Q: What does SCAN give for GaBSb2 [R3m] (remark: doubtful: it includes the strain energy of another functional's geometry)?
A: The ΔE$_f$ is 0.28 eV per atom.

Q: What does MACE-MPA-0 (machine-learned potential) give for Ta$_3$Pb$_4$NaO$_{12}$ [Im$\bar{3}$m, cubic] (remark: without LO-TO splitting)?
A: The highest phonon wavenumber at q = 0 (without LO–TO splitting) is 794 cm-1.

Q: What does GGA-PBEsol give for Al$_5$N$_3$As$_2$ [C2, monoclinic]?
A: The bulk modulus B$_0$ is 129 GPa.

Q: What does vdW-DF2 give for C$_{10}$H$_{16}$N$_2$Se$_2$ [P$\bar{1}$, triclinic] (at a pressure of 1 GPa)?
A: The calculated E$_{gap}$ is 2.43 eV.

Task: estimate the HSE12s result for a sheet of GeBi2Se4.
Answer: calculated minimum direct band gap 0.730 eV

Task: estimate the HSE06@PBE result for a sheet of GeSb2Te4 (+2% uniaxial strain along a shortest lattice vector).
Answer: calculated minimum direct band gap 0.759 eV

Task: estimate the r²SCAN result for Ni$_2$Cu$_2$LiLa [P$\bar{3}$m1, trigonal] ((10$\bar{1}$0) biaxial strain, ε = +1%).
Answer: mean atomic volume 15.8 Å3/atom

Q: What does BEEF-vdW give for Mn3B [Pnma]?
A: The magnetic moment is 2.00 μ_B/atom.

Task: estimate the GGA-PBEsol result for potassium aluminate [Pbca, orthorhombic] ((001) biaxial strain, ε = +1.6%) (remark: without LO-TO splitting).
Answer: highest phonon wavenumber at q = 0 (without LO–TO splitting) 885 cm-1

Q: What does HSE06+D3 give for C$_2$H$_8$N$_2$ [P2$_1$/c, monoclinic]?
A: The calculated E$_{gap}$ is 5.78 eV.

Task: estimate the HSE06+D3(BJ) result for SnHfS$_3$Se [Pm, monoclinic].
Answer: effective mass of electrons 0.37 mₑ

Q: What does GGA-PBEsol give for V2CO [P63/mmc] (+2.4% shear strain between [0001] and [1-100])?
A: The density of states N(E) averaged over approximately E$_F$ ± 0.2 eV is 0.618 states/eV per atom, the strain energy E$_s$ is 1.587 meV per atom and the shear stress is 2.302 GPa.